* CH3Si[N(CH3)2]3 at T = 150 °C: PBE-D3 oxide-surface transition-state energy 0.34 eV, surface reaction energy on oxide -0.74 eV, decimal logarithm of the selectivity in favour of oxide 9.59